We ran r²SCAN+rVV10 on La6Si2PBr3 (space group C2/m, #12) and found that its reflectance (450 nm) is 30 %, its reflectance (550 nm) is 24 %, its reflectance (633 nm) is 23 % and its reflectance (650 nm) is 23 %.